Calculated properties

Mg2CuGeO4 (Cm) by DFT (PBE) → formation enthalpy -1.67 eV atom⁻¹
IrIn6Sn2O8 (Fm-3m) by SCAN (remark: doubtful: it includes the strain energy of another functional's geometry) → formation enthalpy -1.43 eV atom⁻¹
BaRu2P2 (I4/mmm) by revPBE → formation enthalpy -0.96 eV atom⁻¹
GeBi3SbS7 (P3m1) by PET-OMat-S (machine-learned potential) (remark: doubtful: it includes the strain energy of another functional's geometry) → formation enthalpy -0.28 eV atom⁻¹